First-principles data

fluorite calcium difluoride, fluorine-site oxygen (O_F); DFT (r2SCAN) (remark: the spin is unsure); on-site magnetic moment of O in the 0 charge state, integrated over the PAW sphere 0.72 μ_B
Si (Fd-3m) with Te on 0.781% of the Si sites (3.9×10²⁰ cm⁻³), periodic array of neutral dopants, at the undoped r2SCAN lattice, no spin-orbit coupling; DFT (r2SCAN) (remark: the same calculation in HSE06 missed its lab check); Drude effective mass of the dopant-free host with as many conduction electrons, modelled with rigid bands 0.362 m_e; unscreened plasmon energy of the undoped host at matched electron density in the rigid-band approximation (RBA) 1.72 eV